First-principles data

According to PET-OMat-S (machine-learned potential), Ti₂Nb (space group P-3m1) has a wavenumber of the lowest-lying optical phonon at the Brillouin zone centre (negative if imaginary) of -88.81 cm^-1.

At the PET-OMat-S (machine-learned potential) level, Ca₂MgNiO₆ (space group P4/mmm) shows a wavenumber of the lowest-lying optical phonon at the Brillouin zone centre (negative if imaginary) of -95.93 cm^-1.

At the MACE-MPA-0 (machine-learned potential) level, AgGaOSe (space group R3m) shows a wavenumber of the lowest-lying optical phonon at the Brillouin zone centre (negative if imaginary) of -123.6 cm^-1.

According to MACE-MPA-0 (machine-learned potential), CuSnP₂ (space group I-42d) has a wavenumber of the lowest-lying optical phonon at the Brillouin zone centre (negative if imaginary) of 84.71 cm^-1.